Computed values

With r²SCAN, we obtain for Ta3Sb2S6 (P63/mcm) a shortest Ta–S distance of 2.46 Å and a shortest Sb–S distance of 2.74 Å.

With r²SCAN+rVV10, we obtain for Tl5I2Cl3 (C2/m) a shortest Tl–Cl distance of 3.05 Å and a shortest Tl–I distance of 3.49 Å.

Calculations on K3Li(SeO4)2 (P-3m1) with r²SCAN yield a shortest Se–O distance of 1.63 Å, a shortest Li–O distance of 2.23 Å and a shortest K–O distance of 2.57 Å.

With r²SCAN, we obtain for KBaCoH6 (F-43m) a shortest Co–H distance of 1.55 Å, a shortest Ba–H distance of 2.79 Å and a shortest K–H distance of 2.79 Å.

With r²SCAN, we obtain for MgIrGa5 (P4/mmm) a shortest Ga–Ga distance of 2.57 Å, a shortest Ir–Ga distance of 2.60 Å and a shortest Mg–Ga distance of 2.78 Å.

With r²SCAN, we obtain for BaGaB4O8(OH)·H2O (C2/c) a shortest H–O distance of 0.97 Å, a shortest B–O distance of 1.35 Å, a shortest Ga–O distance of 1.86 Å and a shortest Ba–O distance of 2.65 Å.

With r²SCAN+rVV10, we obtain for Yb3Cu2O4Br2 (I4/mmm) a shortest Cu–O distance of 1.95 Å, a shortest Yb–O distance of 2.44 Å and a shortest Cu–Br distance of 3.05 Å.

With r²SCAN, we obtain for CsLu2CuS4 (Cmcm) a shortest Cu–S distance of 2.30 Å, a shortest Lu–S distance of 2.65 Å and a shortest Cs–S distance of 3.28 Å.

Calculations on ScHfNi4Ga2 (P-6m2) with r²SCAN yield a shortest Ni–Ga distance of 2.41 Å, a shortest Hf–Ni distance of 2.64 Å and a shortest Sc–Ni distance of 2.71 Å.

With r²SCAN+U, we obtain for CsTlUBr6 (P-31c) a shortest U–Br distance of 2.80 Å, a shortest Tl–Br distance of 3.32 Å and a shortest Cs–Br distance of 3.64 Å.

With r²SCAN, we obtain for Bi25O35(AsO4) (P1) a shortest As–O distance of 1.70 Å and a shortest Bi–O distance of 2.08 Å.

Calculations on Ca2MgPuO6 (P21/c) with r²SCAN+U yield a shortest Pu–O distance of 2.05 Å, a shortest Mg–O distance of 2.10 Å and a shortest Ca–O distance of 2.33 Å.

Calculations on YCuF5 (C2/c) with r²SCAN+U yield a shortest Cu–F distance of 1.87 Å and a shortest Y–F distance of 2.16 Å.

With r²SCAN, we obtain for CaMn2C2 (I4/mmm) a shortest Mn–C distance of 1.98 Å and a shortest Ca–C distance of 2.94 Å.

With r²SCAN+rVV10, we obtain for C4H9Br2NO2Pb2 (P-1) a shortest N–H distance of 1.02 Å, a shortest H–C distance of 1.09 Å, a shortest C–O distance of 1.41 Å, a shortest Pb–O distance of 2.27 Å and a shortest H–Br distance of 2.64 Å.

With r²SCAN+rVV10, we obtain for CaYbI4 (C2/m) a shortest Yb–I distance of 3.11 Å and a shortest Ca–I distance of 3.12 Å.